orthorhombic AlAgSeS (No. 24) was studied in HSE, where its ΔH_f equals -0.83 eV per atom.
a monoclinic FeAgO2(001) slab (No. 15) (9.9 Å thick film) was studied in r²SCAN, where its electronic DOS in a window of about ±0.2 eV centered on the Fermi energy equals 0.415 states/eV per atom, its spin polarization ratio near the Fermi energy equals -11.20 % and its maximum atom-resolved spin moment equals 3.973 μ_B.
A Cs_Ba center in rhombohedral W2Ba3O9 (No. 167) (on 1 of 6 sublattice sites) was studied in GGA-PBEsol, where its calculated largest gap near E_F equals 3.583 eV and its calculated HOMO-LUMO gap equals 0.000 eV.
monoclinic In2Cd3GeO8 (No. 8) was studied in HSE12, where its calculated largest gap near E_F equals 2.270 eV and its calculated HOMO-LUMO gap equals 2.270 eV.
Within HSE, a S_P center (8-fold site) in triclinic Cu2La2P3 (No. 2) (on 1 of 12 sublattice sites) (remark: doubtful: it includes the strain energy of another functional's geometry) is found to have a ΔE_sub of -0.45 eV.
Within BEEF-vdW, a tetragonal InCu8(100) slab (No. 139) (7.8 Å thick film) (remark: doubtful) is found to have an electronic DOS in a window of about ±0.2 eV centered on the Fermi energy of 0.276 states/eV per atom.
Within r²SCAN, a F_i[0] center in orthorhombic SnSiO4 (No. 65) (simulation box of 24 atoms) is found to have a largest host-atom relaxation distance of 0.923 angstrom.
A neutral Ba vacancy (site 2 of 2) in Ba3Ru2NiO9 (P-3m1) (30-atom cell, from the pure elements) was studied in r²SCAN (remark: not the ground state), where its formation energy equals 8.59 eV.
Within MS0, a 2D sheet of monoclinic MnGeCl4 (No. 12) (1 monolayer) is found to have a valence band maximum below the vacuum level of 6.85 eV.
a hexagonal VNbTa2N4(11-20) slab (No. 187) (5.8 Å thick film) was studied in PBEsol+DMFT, where its largest long-lived d-shell local moment in the paramagnetic state equals 0.897 μ_B, its largest unscreened (instantaneous) d-shell local moment equals 1.919 μ_B and its quasiparticle mass enhancement equals 1.425.
Within HSE, orthorhombic Ga2SbAs (No. 65) is found to have a ΔH_f of -0.26 eV per atom.
Within MACE-MPA-0 (machine-learned potential), a trigonal MoWTa2C4(11-20) slab (No. 156) (4.4 Å thick film) is found to have a surface energy of 2.83 J/m2.
tetragonal La8Sb5Te (No. 82) was studied in vdW-DF3-opt2, where its electronic DOS in a window of about ±0.4 eV centered on the Fermi energy equals 0.940 states/eV per atom.
A Ga_Zn center (8-fold site) in rhombohedral SnZn3Ca4 (No. 166) (on 1 of 12 sublattice sites) was studied in BLYP (remark: doubtful: it includes the strain energy of another functional's geometry), where its ΔE_sub equals -0.64 eV.
an orthorhombic Al3CuSc2YGe2(110) slab (No. 38) (7.6 Å thick film) was studied in GGA-PBEsol, where its surface energy equals 1.74 J/m2.
Within rVV10, a neutral Se vacancy (site 3 of 3) in Mo2SSe3 (Pmm2) (48-atom cell, from the pure elements) is found to have a formation energy of 2.50 eV.